Simulation summary

r2SCAN+rVV10 gives amorphous Te40Sb32In20Ge8 (remark: a learned potential made the glass) a volumetric mass density of 5.998 g/cm^3, an E-modulus of 29.9 GPa, an average CN of 3.20, an average nearest-neighbor bond length of 2.878 Å and an energy of formation ΔE_f of -0.0784 eV/atom.

r2SCAN+rVV10 predicts that amorphous Se45Ge35As20 (remark: a learned potential made the glass) has a volumetric mass density of 4.679 g/cm^3, an E-modulus of 27.1 GPa, an average CN of 2.89, an average nearest-neighbor bond length of 2.441 Å and an energy of formation ΔE_f of -0.0939 eV/atom.

r2SCAN gives amorphous Ta54Mg33Hf13 oxide (remark: a learned potential made the glass) a static relative permittivity ε_r of 15.2.

r2SCAN gives amorphous HfO2-SiO2-Al2O3 (molar ratio 49.2:39.1:11.7) (remark: a learned potential made the glass) a static relative permittivity ε_r of 10.4.